- reaction Mo(C6H6)2* → Mo(cyclo[CCHCHCHCHCH])(C6H6)* + H* on Mo(110) precovered with 4.6 NH per nm², A = 1.75 nm²: harmonic transition-state theory on optB88-vdW//rev-vdW-DF2 (remark: the same calculation in rev-vdW-DF2 missed its lab check on clean surfaces' barriers; any barrier to entering the layer is left out; may be too fast, as any rise to the separated fragments isn't counted) log10 of the unblocked reaction probability per gas-surface encounter at 300 °C (no blocking by the layer) 0.0
- surface reaction Ru(acac)3(ads) → Ru(acac)2(ads) + acac(ads) on Ru(0001) at an initial H coverage of 5.0 nm⁻², 1.59 nm² cell, acac: acetylacetonate: harmonic transition-state theory on r2SCAN+rVV10//rev-vdW-DF2 (remark: the same calculation in rev-vdW-DF2 missed its lab check on clean surfaces' barriers; the search may have missed a lower arrangement of the layer; any barrier to entering the layer is left out; DFT didn't follow the whole path; may be too fast, as any rise to the separated fragments isn't counted) log10 of the unblocked reaction probability per gas-surface encounter at 300 °C (no blocking by the layer) 0.0
- decomposition of SiH₄* to SiH₃* + H* over silicon-terminated tetragonal MoSi₂(112) with preadsorbed oxygen (12.1 atoms/nm²), A = 1.24 nm²: harmonic transition-state theory on r2SCAN+rVV10//rev-vdW-DF2 (remark: the same calculation in rev-vdW-DF2 missed its lab check on clean surfaces' barriers; the layer has a lower arrangement that the search missed; the barrier may be too high, as the path starts above the reactants' lowest state; the surface itself rearranges; the layer rearranges into a higher form than its reference, and a lower one may exist; may include a further rebuilding of the surface) log10 of the unblocked reaction probability per gas-surface encounter at 300 °C (no blocking by the layer) -6.5
- the reaction AlH2F* → AlHF* + H* on Rh(111): harmonic transition-state theory on optB88-vdW//rev-vdW-DF2 (remark: the same calculation in rev-vdW-DF2 missed its lab check on barriers) log10 γ at 300 °C, γ = reaction probability per gas-surface collision 0.0
- reaction Ir(EtCp)(cod)* → Ir(cyclo[CCH2CH2CHCHCH2CH2CH])(EtCp)* + H* on Ir(111) precovered with 5.6 NH per nm², 1.61 nm² cell, cod: 1,5-cyclooctadiene: harmonic transition-state theory on rev-vdW-DF2 (remark: this method missed its lab check on clean surfaces' barriers; the layer has a lower arrangement that the search missed; the layer rearranges into a higher form than its reference, and a lower one may exist; the search may have missed a lower arrangement of the layer; any barrier to entering the layer is left out; may be too fast, as any rise to the separated fragments isn't counted) log10 of the unblocked reaction probability per gas-surface encounter at 300 °C (no blocking by the layer) -6.2
- reaction CO* → C* + O* on Al-terminated θ-CuAl2(001) precovered with 10.9 O per nm², A = 1.46 nm²: harmonic transition-state theory on RPBE//rev-vdW-DF2 (remark: the layer has a lower arrangement that the search missed; the saddle has no imaginary mode on a rigid slab; the surface itself rearranges; the layer rearranges into a higher form than its reference, and a lower one may exist; may include a further rebuilding of the surface; any barrier to entering the layer is left out; the saddle is mainly another motion than the bond's breaking) log10 of the unblocked reaction probability per gas-surface encounter at 300 °C (no blocking by the layer) -8.3